DFT results

[VF4(OH)(H2O)]⁻ in aqueous solution, octahedral, one unpaired electron / B3LYP-D4/C-PCM with no outer waters / shortest vanadium–fluorine bond length 1.810 angstrom / length of the longest vanadium–fluorine bond 1.872 angstrom / V–O(hydroxo) bond length 1.816 angstrom / V–Ow bond distance 2.252 angstrom